DFT results

formula; symmetry; functional; remark; mixing enthalpy with respect to Cm Pb2Sn4S4TeSe and Cm Ge2Sn4S4TeSe [meV per atom]
Pb3GeSn8S8Te2Se2; #8; PET-MAD-S 1.6 (machine-learned potential); doubtful: the cell and its end members may not have kept one structure; 3.532